[r2SCAN ΔSCF on r2SCAN+rVV10 geometries] pristine α-Al2O3(0001), surface Al atom (bonded to 3 O, and to Cl of the adsorbate; 0.3 Å above the adsorbate-free surface's top heavy atom; one of 3 alike) beside intact adsorbed TaCl5, coverage 0.73 per nm² (remark: its lab check passed, but had no case like this; its calibration, in a metal, may not carry over): Al 2p3/2 core-electron binding energy (CEBE) from the adsorbate-free substrate's vacuum level on a scale anchored to one measured line = 78.92 eV